Calculated properties

Task: estimate the Boltzmann equation in the hybrid HSE06 result for Ge1 Si3 [Pna2_1, #33].
Answer: wave-like tunneling fraction of κL at room temperature from the Boltzmann transport equation with HSE06 0.00 %, max/min LTC anisotropy at room temperature (DFT-HSE06 + BTE) 1.05, HSE06 Boltzmann-transport lattice thermal conductivity κl along the poorest-conducting direction at room temperature 65.48 W/(m K), mean ratio of phonon linewidth to phonon frequency at room temperature from the Boltzmann equation with HSE06 force constants 0.30 % and Tr(κph)/3 at room temperature at the HSE06 level 66.5 W/(m K)
When Si0.75Ge0.25 (alloy, amorphous) is measured, the thermal conductivity is 0.76 W/(m K) (298 K, cross-plane, sputtered film).

Q: What does anisotropic Eliashberg theory in r²SCAN give for C2 N2 Nb1 Ti3 [R-3m, #166] (spin-orbit: if heavy)?
A: The Tc (anisotropic Eliashberg, r2SCAN, any SOC correction included) is 9.1 K.

Q: What does r2SCAN meta-GGA give for Ba2 O7 Zn5 [Cmc2_1, #36]?
A: The V/N is 14.3 Å³/atom.

Q: What does r²SCAN+rVV10 give for NaSnBi3 [R3m]?
A: The shear modulus is 16 GPa and the Young's modulus of elasticity is 40 GPa.

Q: What does Meep, on r²SCAN give for Au3 Si12 Sr8 [Cmm2, #35]?
A: The extinction ratio of the wire-grid polarizer at 365 nm is 30.3 dB and the optical transmittance of the wire grid at a wavelength of 365 nm is 65 %.

Q: What does r2SCAN meta-GGA give for Au1 In2 [R-3m, #166]?
A: The heat of formation is -0.19 eV atom⁻¹.
Experimentally, Au1 In2 (Fm-3m) has a formation enthalpy of -18 kcal/mol (298.15 K).

Task: estimate the MPB, on r²SCAN with the gap of G₀W₀@r²SCAN result for C-type lutetium(III) oxide (gap: G0W0).
Answer: minimum wavelength for anomalous GVD in a waveguide 531 nm

Q: What does Boltzmann equation in PET-OMat, on a structure that the potential relaxed and DFT didn't give for Mg4 O5 V1 [Immm, #71] (temperature: 300)?
A: The coherence fraction κC/κL at room temperature (MLIP, BTE) is 3.54 %, the four-phonon scattering rate normalized to the total rate for heat-carrying phonons at room temperature (BTE with MLP force constants) is 8.7 %, the thermal-conductivity-weighted median phonon mean free path at room temperature from the BTE with a machine-learning interatomic potential is 35.2 nm, the lattice contribution to the a-axis thermal conductivity at room temperature (MLFF + BTE) is 29.05 W/(m K), the b-axis lattice thermal conductivity at room temperature (machine-learned interatomic potential, phonon BTE) is 21.47 W/(m K) and the MLIP-based BTE lattice thermal conductivity along c at room temperature is 18.41 W/(m K).

Task: estimate the r²SCAN+rVV10 result for Pb2 Te1 Zr5(1 1 0) surface [Cmcm, #63].
Answer: vacuum work function 4.11 eV

Task: estimate the r2SCAN meta-GGA result for lutetium orthoaluminate [P6_3/mmc, #194].
Answer: shear modulus 99 GPa and Young's modulus of elasticity 255 GPa

Task: estimate the Boltzmann equation in PET-MAD, on a structure that the potential relaxed and DFT didn't result for Cs3 Cu1 Si1 Te4 [P2_12_12_1, #19] (temperature: 300).
Answer: coherence fraction κC/κL at room temperature (MLIP, BTE) 45.77 %, four-phonon scattering rate normalized to the total rate for heat-carrying phonons at room temperature (BTE with MLP force constants) 12.6 %, thermal-conductivity-weighted median phonon mean free path at room temperature from the BTE with a machine-learning interatomic potential 8.7 nm, lattice contribution to the a-axis thermal conductivity at room temperature (MLFF + BTE) 0.23 W/(m K), b-axis lattice thermal conductivity at room temperature (machine-learned interatomic potential, phonon BTE) 0.25 W/(m K) and MLIP-based BTE lattice thermal conductivity along c at room temperature 0.27 W/(m K)

Task: estimate the r2SCAN meta-GGA result for O15 Ti2 V8 [C2/c, #15].
Answer: V/N 10.1 Å³/atom

Task: estimate the r2SCAN meta-GGA result for Au1 Ba2 In1 O4 [P4/mmm, #123].
Answer: net spin moment 0.00 μB per atom

Task: estimate the r2SCAN meta-GGA result for Cd1 Co1 F2 Ge8 O40 Si3 Tb11 [P-3m1, #164] (remark: 4f levels left out).
Answer: calculated band-gap energy 2.44 eV

Q: What does r2SCAN meta-GGA give for Ni1 Os1 Sb2 Zr2(1 1 0) surface [P-4m2, #115] (no spin) (remark: may be polar)?
A: The surface energy γ is 1.91 J/m².

Task: estimate the Boltzmann equation in PET-MAD, on a structure that the potential relaxed and DFT didn't result for Bi1 Pd1 Pt1 Sb1 Sc2 [I2_12_12_1, #24] (temperature: 300, grain: 50).
Answer: κl,avg (grain size 50 nm, 300 K, MLIP-BTE) 2.77 W/(m K)